## MgLaPd2Ga [No. 119]
DFT-PBEsol results
electronic DOS in a window of about ±0.4 eV centered on the Fermi energy: 0.584 states/eV per atom

## UBi2 [P4/nmm], Mg substituting for Bi (5-fold site), 6.25% Mg
DFT-HSE06 results
remark: not the ground state
electronic DOS in a window of about ±0.4 eV centered on the Fermi energy: 0.468 states/eV per atom
electron spin polarization in an energy window around EF: 22.11 %
net spin magnetic moment per cell: 19.89 μ_B
maximum spin magnetic moment on a single atom: 2.602 μ_B

## NbVC [No. 12], neutral carbon vacancy (next to 4 Nb and 2 V), periodic cell with 36 atoms
DFT-r2SCAN results
electronic DOS in a window of about ±0.4 eV centered on the Fermi energy: 0.613 states/eV per atom

## Y8ZnP3Te4 [R-3m]
r2SCAN-L results
electronic DOS in a window of about ±0.4 eV centered on the Fermi energy: 0.436 states/eV per atom

## Mo12PtSi3 [No. 47], neutral molybdenum vacancy (site 4 of 5), periodic cell with 32 atoms
DFT-HSE06 results
electronic DOS in a window of about ±0.4 eV centered on the Fermi energy: 0.493 states/eV per atom

## Mg3HfPd4 [No. 123]
r2SCAN+rVV10 results
electronic DOS in a window of about ±0.4 eV centered on the Fermi energy: 0.461 states/eV per atom

## Fr2HgF6 [No. 225], neutral mercury self-interstitial, periodic cell with 36 atoms
MS-PBEl results
remark: doubtful: the average over energy may be far from the value at the Fermi level itself, and can even change the other way
electronic DOS in a window of about ±0.4 eV centered on the Fermi energy: 0.478 states/eV per atom

## Co5B2Si [No. 69]
DFT-HSE06 results
remark: doubtful: the run may have ended in a false, metastable or unconverged electronic or spin state
electronic DOS in a window of about ±0.4 eV centered on the Fermi energy: 0.188 states/eV per atom
electron spin polarization in an energy window around EF: -4.51 %
maximum spin magnetic moment on a single atom: 1.527 μ_B

## NbW3Se4Te4 [No. 6], neutral tellurium vacancy (site 2 of 4), periodic cell with 24 atoms
r2SCAN+rVV10 results
electronic DOS in a window of about ±0.4 eV centered on the Fermi energy: 0.402 states/eV per atom

## MoN [No. 194], gallium at the molybdenum position (site 1 of 2), on 1 of 16 sublattice sites
DFT-HSE06 results
electronic DOS in a window of about ±0.4 eV centered on the Fermi energy: 0.293 states/eV per atom

## Y3Ir2RhZn3 [No. 189], palladium at the iridium position, 16.7% Pd doping
DFT-PBEsol results
electronic DOS in a window of about ±0.4 eV centered on the Fermi energy: 0.522 states/eV per atom

## Sn2Cr3Se8 [No. 12]
MS0 results
electronic DOS in a window of about ±0.4 eV centered on the Fermi energy: 0.235 states/eV per atom
electron spin polarization in an energy window around EF: 7.77 %
maximum spin magnetic moment on a single atom: 3.109 μ_B

## Mg4Rh7As6 [Im-3m], neutral Rh vacancy (4-fold site), 34-atom cell
DFT (LDA) results
electronic DOS in a window of about ±0.4 eV centered on the Fermi energy: 0.365 states/eV per atom

## BaSi2 [P6/mmm], neutral S interstitial, 36-atom cell
DFT-HSE06 results
electronic DOS in a window of about ±0.4 eV centered on the Fermi energy: 0.447 states/eV per atom

## Ir5Cu2 [No. 71]
DFT-HSE06 results
electronic DOS in a window of about ±0.4 eV centered on the Fermi energy: 0.702 states/eV per atom

## Ta4W5 [No. 139]
r2SCAN+SOC results
electronic DOS in a window of about ±0.4 eV centered on the Fermi energy: 0.672 states/eV per atom